First-principles data

trigonal Mn₂SnO₆ (P3̄1m) by r2SCAN+U -> formation energy -1.9 eV atom⁻¹